DFT results

r2SCAN gives a Si vacancy with added 3 H near the interface of Si4O5N2 on Si(001) (1.0 Å into the Si from interface 1) (remark: one site in one model; this method missed its lab check) a Si-H bond length (charge state +1) of 1.479 Å, a harmonic Si-H stretch wavenumber (charge state +1) of 2246 cm-1, an anharmonic Si-H stretch wavenumber (charge state +1) of 2179 cm-1, a harmonic Si-D stretch wavenumber (charge state +1) of 1616 cm-1 and an anharmonic Si-D stretch wavenumber (charge state +1) of 1581 cm-1.